orthorhombic HRhS2 (Pmn21, orthorhombic), (010) in-plane biaxial strain of +2%, no out-of-plane cell relaxation
functional: rVV10
energy relative to the unstrained cell: 7.217 meV/atom
mean in-plane stress, positive in tension: 3.382 GPa

orthorhombic Si6SnC2Ge3 (Fmm2, orthorhombic)
functional: MS-PBEl
mean electron effective mass: 0.21 m_e

CsRb2TcO4 (I-4)
functional: DFT-PBEsol
shear modulus (Hill average): 9.58 GPa
Young's modulus (Hill average): 25.75 GPa
elastic constant C11: 61.65 GPa
elastic constant C12: 22.72 GPa
elastic constant C13: 23.50 GPa

zinc-blende CdS (F-43m)
functional: AFQMC
cohesive energy: 2.861 eV/atom
experimental value: CdS (P63mc): cohesive energy = 2.85 eV per atom (Born-Haber cycle)

tetragonal YGaAl2 (P4/mmm, tetragonal)
functional: MACE-MPA-0 (machine-learned potential)
bulk modulus: 68 GPa

tetragonal Mg2PtPd (P4/mmm, tetragonal)
functional: HSE12s
elastic Debye temperature: 327.1 K

PdF4 (Fdd2), +0.8% biaxial strain in the (001) plane
functional: DFT-PBEsol
lowest optical phonon at the zone centre (negative if imaginary): 36.25 cm⁻¹

WMo3Se8 (P-6m2)
functional: r²SCANh
calculated band gap: 1.41 eV

tetragonal LaCuAuGe2 (I-4m2, tetragonal)
functional: DFT (r2SCAN)
volume: 19.5 Å³/atom

trigonal Ga3NAs2 (P3m1, trigonal)
functional: revTPSS
density of states within about 0.2 eV of the Fermi level: 0.100 states/eV per atom

tetragonal Co8Al3C (P422, tetragonal), at the lattice parameters of W8Al3C
functional: DFT (r2SCAN)
lowest optical phonon at the zone centre (negative if imaginary): -544.4 cm⁻¹

trigonal HgMg3Se3Te (P3m1, trigonal), (11-20) in-plane biaxial strain of +2.4%, no out-of-plane cell relaxation
functional: PET-OMat-S+D3(BJ) (machine-learned potential)
energy relative to the unstrained cell: 9.437 meV/atom
mean in-plane stress, positive in tension: 2.139 GPa

rhombohedral Ga4Te2SeS (R3m, rhombohedral)
functional: rVV10
remark: without LO-TO splitting
highest zone-center phonon frequency: 276 cm-1

tetragonal WPtCu (P4/nmm, tetragonal)
functional: MACE-MPA-0 (machine-learned potential)
volume: 14.7 Å³/atom

triclinic AgCuGa2SeSTe2 (P1, triclinic)
functional: SevenNet-l3i5 (machine-learned potential)
volume: 26.0 Å³/atom

trigonal Ti3PtSe8 (P-3m1, trigonal), at the lattice parameters of Hf3PtSe8
functional: DFT (LDA)
density of states within about 0.4 eV of the Fermi level: 0.497 states/eV per atom

α-AgGaO2, uniaxial [11-20] strain of +1%
functional: GLLB-SC
calculated smallest direct gap: 2.813 eV
experimental value: unstrained AgGaO2 (β, Pna21): band gap = 2.1 eV

monoclinic Y2Ga2Se (C2/m, monoclinic)
functional: HISS
calculated band gap: 0.00 eV

monoclinic NbW3S8 (C2/m, monoclinic)
functional: r²SCAN+D3(BJ)
density: 6.812 g/cm³
mean distance to the nearest neighbour: 2.422 Å
lattice constant a: 11.25 Å
lattice constant b: 6.495 Å
lattice constant c: 8.230 Å
β of the conventional cell: 133.1 °

hexagonal YZrCu2Al2 (P-6m2, hexagonal)
functional: DFT-PBEsol
lowest optical phonon at the zone centre (negative if imaginary): 92.19 cm⁻¹

hexagonal TiRu2 (P-6m2, hexagonal)
functional: DFT-PBEsol
volume: 14.1 Å³/atom

B19 TiNi (Pmma)
functional: DFT-PBEsol
remark: doubtful: it relaxed to a cell whose proportions differ from the given one's by over 8%; without LO-TO splitting
highest zone-center phonon frequency: 265 cm-1

orthorhombic Li2GeSe3 (Imm2, orthorhombic)
functional: r²SCAN-L
hole mass (harmonic mean over directions): 1.015 m_e

monoclinic ZnPSeS2 (C2/m, monoclinic)
functional: HSE06+D3
lattice constant a: 6.109 Å
lattice constant b: 10.39 Å
lattice constant c: 7.020 Å
density: 3.726 g/cm³
mean distance to the nearest neighbour: 2.158 Å
β of the conventional cell: 106.6 °

tetragonal TaAu2 (I4/mmm, tetragonal)
functional: r²SCAN+rVV10
volume: 17.2 Å³/atom

monoclinic BaHBrCl (Pm, monoclinic)
functional: r²SCAN+D4
volume: 26.8 Å³/atom

cubic IrPt3Sn8 (Pm-3m, cubic)
functional: DFT (r2SCAN)
density: 10.74 g/cm³
mean distance to the nearest neighbour: 2.774 Å
lattice constant a: 6.440 Å
mean distance from Pt to its 8 nearest neighbours: 2.796 Å
mean distance from Ir to its 8 nearest neighbours: 2.766 Å

MgCu4Sn (F-43m), +2% biaxial strain in the (001) plane, other dimensions held
functional: DFT-PBEsol
lowest optical phonon at the zone centre (negative if imaginary): 69.70 cm⁻¹

trigonal Cs3NaMoWO8 (P3m1, trigonal)
functional: WC
remark: doubtful: it includes the strain energy of another functional's geometry
energy of mixing from Cs3NaMo2O8 and Cs3NaW2O8 in the P-3m1 structure: 0.056 meV/atom

Cr3N2 (R-3m), -2.4% uniaxial strain along [1-100]
functional: SCAN+rVV10
volume: 8.6 Å³/atom

trigonal SnGeSiO6 (P312, trigonal)
functional: SevenNet-l3i5 (machine-learned potential)
elastic constant C44: 122.7 GPa
Poisson's ratio (Hill average): 0.237
longitudinal speed of sound in a polycrystal: 7.753 km/s
transverse speed of sound in a polycrystal: 4.551 km/s
elastic Debye temperature: 698.0 K

monoclinic Zn2Ge2Bi3As (C2, monoclinic)
functional: DFT-PBEsol
volume: 28.7 Å³/atom